Calculations on Tl5CrF9 (Pmc21) with PBE+U yield a cell volume per atom of 20 Å³ per atom. With HSE06@PBE, we obtain for orthorhombic tridymite (silicon dioxide) (C222_1) a calculated band gap of 7.4 eV. When SiO2 (amorphous) is measured, the band gap is 8.9 eV (approximate). With rev-vdW-DF2, we obtain for MoTa3Te8 (P-6m2) a calculated density of 8.665 g/cm^3, an average nearest-neighbour interatomic distance of 2.786 Å, a lattice parameter a of 3.638 Å, a unit-cell parameter c of 27.75 Å and an average nearest-neighbor distance at the 6-coordinate Ta site of 2.798 Å. With Stillinger-Weber (force field), we obtain for Cd2S6SeTeZn6 (Pm) (under biaxial strain of +3% in the (100) plane) a cell volume per atom of 23 Å³ per atom. With revPBE, we obtain for AsCN4Ta6 (Pm) (+1% axial strain in the [100] direction) a calculated band gap of 0.0 eV. With PET-OMat-S (machine-learned potential), we obtain for AuIn (Pm-3m) an energy relative to the Cmmm phase of 13.80 meV/atom. With r2SCAN, we obtain for Al2As3Ga (P3m1) a lowest ω_opt(Γ) (< 0 if imaginary) of 64.07 cm-1. Calculations on CO4Sn (C2/m) with PBEsol yield a cell volume per atom of 13 Å³ per atom. Calculations on Pb4SSe3 (Pmmm) with PET-MAD-S 1.6 (machine-learned potential) yield an arithmetic mean of the Voigt and Reuss shear moduli of 23.43 GPa, an aggregate Young's modulus Y (VRH) of 60.69 GPa, a Voigt-Reuss-Hill Poisson ratio ν_VRH of 0.295, a longitudinal wave velocity of the polycrystalline aggregate of 3.196 km/s, a polycrystalline shear wave velocity of 1.723 km/s and a Debye temperature from elastic constants of 186.7 K. With LDA, we obtain for a nanosheet of InSe (indium monoselenide) (in-plane ε_xx = ε_yy = +2%) an electron affinity χ of 4.7 eV. With PBEsol, we obtain for Ge3N8Si3 (R3) a calculated band gap of 2.8 eV. Calculations on Al2As3Ga4P3 (Cm) with GFN1-xTB (tight binding) yield an arithmetic mean of the Voigt and Reuss shear moduli of 33.53 GPa, an aggregate Young's modulus Y (VRH) of 84.95 GPa, a Voigt-Reuss-Hill Poisson ratio ν_VRH of 0.267, a Vickers hardness (empirical model) of 5.063 GPa, a longitudinal wave velocity of the polycrystalline aggregate of 5.142 km/s and a polycrystalline shear wave velocity of 2.900 km/s.